Q: What does SevenNet-0 (machine-learned potential) give for Mn2Fe2Co3 (R3m)?
A: The frequency of the lowest Γ-point optical mode (negative values denote imaginary frequencies) is 43.83 cm-1.

Task: estimate the GFN1-xTB (tight binding) result for VNb9 (P4/mmm).
Answer: frequency of the lowest Γ-point optical mode (negative values denote imaginary frequencies) 44.29 cm-1

Task: estimate the SevenNet-0 (machine-learned potential) result for CaPdCu (Imma).
Answer: frequency of the lowest Γ-point optical mode (negative values denote imaginary frequencies) 80.82 cm-1

Q: What does PET-OMat-S (machine-learned potential) give for Hf2Ir3CuSi4 (P-4m2)?
A: The frequency of the lowest Γ-point optical mode (negative values denote imaginary frequencies) is 54.60 cm-1.

Q: What does r²SCAN+D3(BJ) give for C4H6I2N2Zn (Cmcm)?
A: The frequency of the lowest Γ-point optical mode (negative values denote imaginary frequencies) is -156.4 cm-1.

Q: What does DFT (PBEsol) give for TaMo2 (P63/mmc)?
A: The frequency of the lowest Γ-point optical mode (negative values denote imaginary frequencies) is 60.96 cm-1.

Q: What does PET-OMat-S (machine-learned potential) give for YCrNi4 (F-43m)?
A: The frequency of the lowest Γ-point optical mode (negative values denote imaginary frequencies) is 119.5 cm-1.

Q: What does r²SCAN+rVV10 give for 2H-plumbous iodide?
A: The frequency of the lowest Γ-point optical mode (negative values denote imaginary frequencies) is 59.24 cm-1.